Simulation summary

- one adsorbed Mn atom on an Mo(211) substrate: transition-state theory on r2SCAN+rVV10 (remark: this method missed its lab check on barriers; the slab's magnetism may be an artefact) rate per path of hopping in the easiest direction (25 °C) 7.6e+06 s⁻¹, rate per path of hopping in the easiest direction (100 °C) 1e+08 s⁻¹, rate per path of hopping in the easiest direction (250 °C) 1.9e+09 s⁻¹, rate per path of hopping in the easiest direction (400 °C) 9.5e+09 s⁻¹
- bare Cu(111), surface Cu atom (bonded to 9 Cu, and to C of the adsorbate; 0.1 Å above the adsorbate-free surface's top heavy atom; one of 6 alike) beside the adsorbed product of the step W(CO)5* → W(CO)4* + CO* (earlier: W(CO)6 dissociates at its bond to CO), coverage 1.14 per nm²: PBEsol ΔSCF on r2SCAN+rVV10 geometries (remark: its lab check passed, but had no case like this; the product may have lower forms) core-level Cu 2p3/2 binding energy (from the Fermi level, calibrated to one measured line) 932.97 eV, core-level Cu 2p3/2 binding-energy shift (relative to the substrate's own line) 0.16 eV
- rutile SnO<sub>2</sub>, Ga–In complex (Ga<sub>Sn</sub>–In<sub>Sn</sub>), charge -1, spin 1/2, about Cs symmetry, nucleus: Sn with 6 O at 2.05 to 2.09 Å, 3.61 Å from the atom with the most spin: HSE06 hybrid DFT net spin on the atom (in its Voronoi cell) 0.000 electrons
- bare CoSi2(111), ending in a Si-Co-Si trilayer, ordered monolayer of the amine C12H27N (R-NH2 → RNH2*, R = dodecyl), surface density 3.28 molecules per nm², 2 in each cell: optB88-vdW on rev-vdW-DF2 geometries (remark: this kind of calculation missed its lab check; such changes were mostly too negative; noisy by about 0.05 eV) change in work function on coating -2.79 eV
- H<sub>3</sub>PO<sub>4</sub>-mediated aqueous Si–O bond hydrolysis in the Si(NH<sub>2</sub>)<sub>2</sub>(OH)-OSiH<sub>3</sub> cluster model of SiO_xN_y, associative pathway, 3 additional explicit waters, etchant concentration 1 mol/L: ωB97M-V/C-PCM//B3LYP-D4 (remark: this method missed its lab check) Gibbs energy of the fourth intermediate relative to the separated reactants (adduct, 25 °C) -58.6 kJ/mol
- amorphous HfO2 with 6.7 OH per nm², then modified (OH replaced by F: 6.7 per nm²), recoil ejection of HfF from the surface, kick along the outward normal to the group HfF as a whole with ligands that it shared with its neighbours, which has 4 Hf-O, 2 Hf-F and 1 F-Hf bonds to the surface and whose Hf lies 3.49 Å below the highest atom, 1.19 nm² cell at 0 K, one trajectory after a recoil of 25.7 eV, the departing fragment being the kicked atoms with any ligands that hung on them, less any that have broken away: r2SCAN molecular dynamics (remark: a learned potential made the glass) rise of the departing fragment (at 98.5 fs) 3.52 Å, rise of the departing fragment (at 118.93 fs) 4.02 Å, rise of the departing fragment (at 139.96 fs) 4.52 Å, rise of the departing fragment (at 161.51 fs) 5.02 Å, rise of the departing fragment (at 185.34 fs) 5.55 Å, rise of the departing fragment (at 208.08 fs) 6.00 Å
- beta-Si<sub>3</sub>N<sub>4</sub>, substitutional Pd impurity at the Si site (Pd<sub>Si</sub>), charge -3, spin 1/2, about C1 symmetry, nucleus: Si with 4 N at 1.65 to 1.77 Å, 3.22 Å from the atom with the most spin: r2SCAN on HSE06 geometries net spin on the atom (in its Voronoi cell) 0.006 electrons
- reaction NiCp(NO)(g) + SiH4(g) → NiSi(s) + 4/5 CpH(g) + CO(g) + 3/5 H2(g) + NH3(g): optB88-vdW//rev-vdW-DF2 (remark: this method missed its lab check, putting depositions too far uphill) electronic reaction energy -2.75 eV, reaction free energy with each gas at 1 bar (200 °C) -3.58 eV, reaction free energy with each gas at 1 bar (300 °C) -3.78 eV, reaction free energy with each gas at 1 bar (400 °C) -3.97 eV
- the aqueous cleavage of the Si-O bond of Si(C2H5)(CH3)2-OSiH3 (a cluster model of a silylated oxide or low-k film) by HF with H3O⁺, 3 further explicit waters, etchant at 1 mol/L, its parts already together, direct path with no adduct: ωB97M-V/SMD//B3LYP-D4 (remark: this method missed its lab check) gas-phase electronic part of the Gibbs energy barrier at 25 °C -29.2 kJ/mol, continuum solvation part of the Gibbs energy barrier at 25 °C 48.2 kJ/mol, zero-point part of the Gibbs energy barrier at 25 °C 6.4 kJ/mol, thermal enthalpy part of the Gibbs energy barrier at 25 °C 1.5 kJ/mol, entropic (-TΔS) part of the Gibbs energy barrier at 25 °C 52.5 kJ/mol
- pristine Ru(0001), band of the skeletal bend at N bonded to two C and two Ru (mixed with the rock of CH3 bonded to N; the higher in wavenumber of 2 such; one mode per cell) at the reacting site after the step Ta(NMe2)5 → Ta(NMe2)4* + NMe2*, 1.0 nm² surface cell: r2SCAN+rVV10 (remark: such values missed their lab check in r2SCAN+rVV10; the product may have lower forms) harmonic wavenumber 547 cm-1, harmonic wavenumber with D in place of H 462 cm-1
- beta-Ga<sub>2</sub>O<sub>3</sub> (C2/m), N–S complex (N<sub>O</sub>–S<sub>O</sub>), charge 0, spin 1/2, on the O site with 3 Ga at a mean 1.91 Å and the O site with 3 Ga at a mean 1.87 Å, about C1 symmetry, nucleus: N with 3 Ga at 1.86 to 1.94 Å, part of the defect and with the most spin: r2SCAN on HSE06 geometries (remark: this charge is never the stable one) quadrupole coupling eQVzz/h of ¹⁴N 3.91 MHz, net spin on the atom (in its Voronoi cell) 0.849 electrons
- *Ir(CH<sub>2</sub>CHCH<sub>2</sub>)<sub>3</sub> → *Ir(CH<sub>2</sub>CHCH<sub>2</sub>)<sub>2</sub>(CH<sub>2</sub>CHCH) + *H on CH<sub>2</sub>CHCH<sub>2</sub>*-precovered Ir(111), 3.1 CH<sub>2</sub>CHCH<sub>2</sub>* nm⁻², supercell area of 1.61 nm²: rev-vdW-DF2 (remark: this method missed its lab check on clean surfaces' barriers; the barrier may be far too high, as the path may not begin at the reactant's lowest pose; any barrier to entering the layer is left out) energy of the transition state relative to the gas-phase reactant -0.36 eV
- AlIr (Pm-3m), vacancy-assisted Re migration, Al-site substitutional–vacancy pair, vacancy also on the Al site: RPBE on r2SCAN geometries (remark: not checked against measurements; an upper bound; activation energies built on it missed their lab check) migration barrier (in all three dimensions) 2.55 eV, top of the highest hop in which the guest moves (above the lowest guest-vacancy pair) 1.85 eV
- pristine Al(111), band of the symmetric N-C stretch of CH3 bonded to N (mixed with the rock of CH3 bonded to N; one mode per cell) at the reacting site after the step SiMe3(NMe2) → SiMe3* + NMe2*, 1.1 nm² surface cell: rev-vdW-DF2 (remark: not checked against measurements; the product may have lower forms) infrared intensity (per cell, field normal to the surface) 20 km/mol
- Al<sub>7</sub>BN<sub>8</sub> (Cm), substitutional Mn impurity at the Al site (Mn<sub>Al</sub>), ordered alloy, Wyckoff position 4b, coordinated by 4 N at an average distance of 1.90 Å: HSE06 hybrid DFT (remark: this method missed its lab check) highest stable charge 2 e
- trigonal NbLiO<sub>3</sub>, substitutional Fe impurity at the Li site (Fe<sub>Li</sub>): DD-RSH-CAM (remark: this charge state isn't settled) distance from the Fe atom to its nearest neighbour, O (charge +7) 1.91 Å, displacement of the Fe atom from the lattice site (charge +7) 0.27 Å, distance from the Fe atom to its nearest neighbour, O (charge +6) 1.90 Å, displacement of the Fe atom from the lattice site (charge +6) 0.25 Å, distance from the Fe atom to its nearest neighbour, O (charge +2) 1.99 Å, displacement of the Fe atom from the lattice site (charge +2) 0.10 Å
- substitutional Zr on the W site in amorphous WSi<sub>2</sub>, mean value over the sites sampled: r2SCAN meta-GGA (remark: not checked against measurements; a learned potential made the glass; only 2 sites gave a value; sites were chosen for an easy hop of the host's atom) binding energy to a neighbouring W vacancy (positive if they attract) -0.08 eV
- YF<sub>3</sub>(010) surface with one added formula unit of YF<sub>3</sub>, reaction Y(acac)* + 2 F* → YF2(acac)(g) at the added Y atom (originally bonded to 6 F), 1.66 nm² supercell: HSE06-D3(BJ)//r2SCAN+rVV10 (remark: not checked against measurements) desorption energy of the etch product 2.95 eV
- aqueous cleavage of the Ge-O bond of Ge(GeH3)3-OH (a cluster model of germanium) by OH⁻, associative pathway, 3 additional explicit waters, etchant concentration 1 mol/L: ωB97M-V/C-PCM//B3LYP-D4 (remark: this method missed its lab check; no saddle was found, so a constrained structure stands in for it) Gibbs energy of the first transition state relative to the separated reactants (Ge-O forms, 25 °C) 44.3 kJ/mol
- glassy TiO<sub>2</sub>, one triplet O2 molecule, lowest-energy site in one cell, centered 2 Å from the nearest atom of the pristine glass, shortest O–O contact 2.34 Å: PBE0-D3(BJ) on r2SCAN+rVV10 geometries (remark: not checked against measurements; a learned potential made the glass; the search can miss sites where the gas takes an electron or reacts) solution energy (from the free gas, negative if bound) 0.97 eV
- reaction Al(CH3CH(CH2)CH3)(dmap)* → Al(dmap)* + CH3CH(CH2)CH3* on Al-terminated Ni2Al3(10-11), dmap: 1-dimethylamino-2-propoxide: RPBE//rev-vdW-DF2 (remark: this method puts whole depositions too far uphill) reaction energy (each species adsorbed separately) -0.13 eV
- Ge vacancy near the SiO<sub>2</sub>/Si<sub>0.75</sub>Ge<sub>0.25</sub>(110) interface (Si<sub>0.75</sub>Ge<sub>0.25</sub> strained to Si), 8.7 Å into Si<sub>0.75</sub>Ge<sub>0.25</sub> from interface 1, local environment 2 Ge + 2 Si: HSE06 hybrid DFT (remark: one site in one model; this method missed its lab check) effective correlation energy U (charge +1) 0.14 eV, effective correlation energy U (charge 0) 0.67 eV, effective correlation energy U (charge -1) 0.35 eV, effective correlation energy U (charge -2) 0.37 eV
- RhO(CH<sub>2</sub>CHCHCH<sub>2</sub>)(ads) → Rh(CH<sub>2</sub>CHCHCH<sub>2</sub>)(ads) + O(ads) on the Rh(100) surface: r2SCAN+rVV10//rev-vdW-DF2 (remark: the same calculation in rev-vdW-DF2 missed its lab check) activation barrier from the adsorbed reactant 0.22 eV
- galena (PbS) (Fm-3m), substitutional Ir impurity at the Pb site (Ir<sub>Pb</sub>): DD-RSH-CAM (remark: this method missed its lab check) highest stable charge 1 e, lowest stable charge 0.00 e
- alpha-GaN, B–Ca complex (B<sub>Ga</sub>–Ca<sub>Ga</sub>), net spin moment: 1 μB for charge 0, 0 μB for charge -1: DD-r2SCAN (remark: such barriers missed their lab check, and real ones can be far lower) classical capture barrier from the configuration-coordinate curves (electron capture at charge 0) 0.90 eV, Marcus capture barrier (electron capture at charge 0) 0.82 eV, Marcus capture barrier (hole capture at charge -1) 0.12 eV
- BaF<sub>2</sub> (Fm-3m), fluorite structure, uniaxial tension along [100], all other stress components relaxed: RPBE (remark: past the first instability in r2SCAN) true tensile stress (at 32.5% tensile strain) 19.4 GPa, true tensile stress (at 35% tensile strain) 20.1 GPa, true tensile stress (at 37.5% tensile strain) 20.8 GPa, true tensile stress (at 40% tensile strain) 21.3 GPa, true tensile stress (at 42.5% tensile strain) 21.7 GPa, true tensile stress (at 45% tensile strain) 21.9 GPa
- Ge dangling bond (backed by two Si and one Ge) with added OH near the interface of SiO2 on relaxed Si0.25Ge0.75(001), at a depth of 0.9 Å in the Si<sub>0.25</sub>Ge<sub>0.75</sub> from interface 1: r2SCAN meta-GGA (remark: one site in one model; the site was built around H, so may be tight; a lower structure may be missing; not checked against measurements) passivation reaction energy (negative if exothermic) exchanging atoms with O2 molecules and H2 molecules (Fermi level at mid-gap of Si0.25Ge0.75) -3.32 eV, passivation reaction energy (negative if exothermic) from H2O, releasing 1/2 H2 (Fermi level at mid-gap of Si0.25Ge0.75) -0.83 eV
- BN (F-43m), Mn on B's site, charge 0, spin 2, about D2d symmetry, nucleus: N with 4 B at 1.56 to 1.58 Å, 3.01 Å from the atom with the most spin, mean of 12 alike: DD-PBE0 on HSE06 geometries (remark: the ground state is unsure) isotropic ¹⁴N hyperfine coupling a 0.18 MHz, axial ¹⁴N hyperfine coupling b (A∥ = a + 2b) 0.21 MHz, quadrupole coupling eQVzz/h of ¹⁴N 0.26 MHz, net spin on the atom (in its Voronoi cell) 0.004 electrons
- amorphous In-Ga-Zn-O (In:Ga:Zn = 2:1:3), 12 Ga atoms, quenched structure 4, no defects: r2SCAN meta-GGA (remark: not checked against measurements; a learned potential made the glass) mean initial-state Ga 1s binding-energy shift (of the 10 bonded to 4 O, relative to the mean of all) -0.01 eV
- gaseous HfH2, name: hafnium dihydride: G0W0@ωB97X-D3(BJ)//ωB97X-D3(BJ) (remark: not checked against measurements; spin-contaminated) binding energy of occupied level 1 (counted from the highest, with levels of like energy grouped) 7.1 eV, binding energy of occupied level 2 (counted from the highest, with levels of like energy grouped) 10.3 eV, binding energy of occupied level 3 (counted from the highest, with levels of like energy grouped) 11.7 eV
- bare Co(0001) surface, Cl atom (in Cl3OW; bonded to W) of reacted WOCl4 (split into Cl3OW (on Co) and Cl (on Co)), adsorbed at an areal density of 1.19/nm²: r2SCAN ΔSCF on r2SCAN+rVV10 geometries (remark: its lab check passed, but had no case like this; other products may be lower) core-level Cl 2p3/2 binding energy (from the Fermi level, calibrated to one measured line) 198.17 eV
- hydroxylated monoclinic ZrO<sub>2</sub>(-111) surface (4.5 bridging OH/nm²), N atom (bonded to H, N and C; donating an H bond to O) of intact adsorbed benzotriazole, adsorbed at an areal density of 0.75/nm²: PBEsol ΔSCF on r2SCAN+rVV10 geometries (remark: not checked against measurements; at best metastable, as a reacted form is lower; a bond of the surface opens) core-level N 1s binding-energy shift (relative to N bonded to H, C and N in gaseous benzotriazole) -1.54 eV